r²SCAN+SOC run on Cs2KIrF6 (Fm-3m), (110) surface, 12.8 Å film finished: conduction band minimum below the vacuum level = 1.44 eV
MS-B86bl run on MoWS2Te2, 2D sheet (remark: doubtful) finished: conduction band minimum below the vacuum level = 3.22 eV
DFT (PBEsol) run on SnCs2Br4I2(1 0 1) (I4/mmm), 12.8 Å thick film finished: conduction band minimum below the vacuum level = 4.92 eV
DFT (PBEsol) run on AlInPSb(11-20) (R3m), 4.2 Å thick film finished: conduction band minimum below the vacuum level = 3.73 eV
HSEsol run on Rb2CdO2 (rubidium cadmium oxide) (Pbcn), (0 1 0) surface, 9.5 Å thick film finished: conduction band minimum below the vacuum level = 1.72 eV
r2SCAN meta-GGA run on K2HOBr(1 0 0) (P21/m), 12.6 Å thick film finished: conduction band minimum below the vacuum level = 0.67 eV
r²SCAN+D4 run on Sr3SiO (Pnma), (001) surface, 3.5 Å film finished: conduction band minimum below the vacuum level = 2.24 eV
HSE03 run on Pb4SnSTe4 (Cm), (010) surface, 6.9 Å film finished: conduction band minimum below the vacuum level = 3.97 eV
r2SCAN meta-GGA run on SrCuSeF (P4/nmm), (100) surface, 6.0 Å film finished: conduction band minimum below the vacuum level = 2.12 eV
MGGAC run on NiSiSe, (100) film, about 8 Å thick, with Te for the outermost Se finished: conduction band minimum below the vacuum level = 4.73 eV
HSE06 hybrid DFT run on KGeNO(1 0 0) (Pca21), 5.7 Å thick film finished: conduction band minimum below the vacuum level = 1.46 eV
DFT (PBEsol) run on RbEuS2 (rubidium europium sulfide) (R-3m), (11-20) surface, 8.3 Å thick film finished: conduction band minimum below the vacuum level = 4.14 eV